[LDA] LaGaOSe2 in Pca21 (remark: doubtful: it includes the strain energy of another functional's geometry): formation energy = -1.9 eV per atom
[PET-OMat-S (machine-learned potential)] ordered SrBr0.25Cl0.75I in P1 (remark: doubtful: it includes the strain energy of another functional's geometry): formation energy = -2.2 eV per atom
[r2SCAN] Be4Zn4S5Se3 in P3m1: formation energy = -1.0 eV per atom
[PBEsol] InGaAlSb3 in Cm: formation energy = -0.1 eV per atom
[HSE06] Cs3FBr2 in P-3m1: formation energy = -2.2 eV per atom
[r2SCAN] ScCuSn in P63mc: formation energy = -0.6 eV per atom
[PET-OMat-S (machine-learned potential)] ZrTi2N3 in P4/mmm: formation energy = -1.7 eV per atom
[LDA] Ga5AlP4Sb2 in Pmm2 (remark: doubtful: it includes the strain energy of another functional's geometry): formation energy = -0.3 eV per atom